First-principles data

NbWMo3 [I4mm], (100) surface, 11.1 Å film by rev-vdW-DF2 (remark: doubtful: it includes the strain energy of another functional's geometry) → specific surface energy 3.71 J m⁻²
Co3Ag2Al [C2/m], (100) surface, 12.2 Å film by DFT (PBEsol) → specific surface energy 1.86 J m⁻²
(110)-oriented Sc5AuCu4 surface [P4/mmm], 9.2 Å slab by DFT (r2SCAN) → specific surface energy 1.34 J m⁻²
(100)-oriented Pd3Se surface [Cmcm], 11.5 Å slab by DFT (PBEsol) → specific surface energy 1.55 J m⁻²
Ca3Pt2In3 [P-62m], (10-10) surface, 19.1 Å film by HSEsol (remark: doubtful: it includes the strain energy of another functional's geometry) → specific surface energy 0.98 J m⁻²
(10-10)-oriented NiAs-type magnesium selenide surface [P63/mmc], 10.0 Å slab by BEEF-vdW → specific surface energy 0.67 J m⁻²
BaVS3 (barium vanadium sulfide) [C2221], (110) face, 22.9 Å slab by DFT (r2SCAN) → specific surface energy 0.21 J m⁻²
(100)-oriented FePtNi surface [C2], 8.5 Å slab by HSE03 (remark: doubtful: it includes the strain energy of another functional's geometry) → specific surface energy 1.72 J m⁻²
(001)-oriented lacunar spinel V4GaSe8 surface [F-43m], 10.0 Å slab by DFT (PBEsol) → specific surface energy 0.37 J m⁻²
(110)-oriented HfPdNi surface [I4mm], 9.3 Å slab by DFT (PBEsol) → specific surface energy 1.79 J m⁻²
In2Ga2P3As [P3m1], (11-20) surface, 4.0 Å film by hybrid DFT (HSE06) → specific surface energy 0.45 J m⁻²
(0001)-oriented Ba4Zn2In surface [R-3m], 9.3 Å slab by DFT (r2SCAN) → specific surface energy 0.28 J m⁻²
Pt8Ag [P-31m], (0001) surface, 13.6 Å film by DFT (LDA) (remark: doubtful: it includes the strain energy of another functional's geometry) → specific surface energy 1.97 J m⁻²
(11-20)-oriented ordered AlP0.75As0.25 surface [P3m1], 5.8 Å slab by DFT (LDA) (remark: doubtful: it includes the strain energy of another functional's geometry) → specific surface energy 1.00 J m⁻²
Zn2SiO4 (zinc silicate) [I-42m], (100) face, 9.4 Å slab by MACE-MPA-0 (machine-learned potential) → specific surface energy 0.80 J m⁻²
(10-10)-oriented ZrNiGe surface [P63mc], 3.5 Å slab by PET-OMat-S (machine-learned potential) → specific surface energy 1.91 J m⁻²
ecandrewsite (zinc metatitanate), (10-11) face, 16.7 Å slab by DFT (PBEsol) → specific surface energy 1.16 J m⁻²
ScV2Ga4 [I4/mmm], (101) surface, 4.0 Å film by WC (remark: doubtful: it includes the strain energy of another functional's geometry) → specific surface energy 1.63 J m⁻²
FeAl [Imma], (001) surface, 12.3 Å film by DFT (PBEsol) → specific surface energy 1.91 J m⁻²
Al4PAsSb2 [Cm], (010) surface, 4.1 Å film by hybrid DFT (HSE06) → specific surface energy 0.56 J m⁻²
(110)-oriented Ta2SnO6 surface [C2/m], 3.5 Å slab by r²SCAN+rVV10 (remark: doubtful: it includes the strain energy of another functional's geometry) → specific surface energy 0.83 J m⁻²
(010)-oriented Zr2AlSi2 surface [C2/c], 10.4 Å slab by hybrid DFT (HSE06) (remark: doubtful: it includes the strain energy of another functional's geometry) → specific surface energy 1.73 J m⁻²
(100)-oriented CaRuAsF surface [P4/nmm], 8.1 Å slab by DFT (PBEsol) → specific surface energy 1.37 J m⁻²
(001)-oriented BaAgI3 surface [C2/m], 20.3 Å slab by MACE-MPA-0 (machine-learned potential) → specific surface energy 0.14 J m⁻²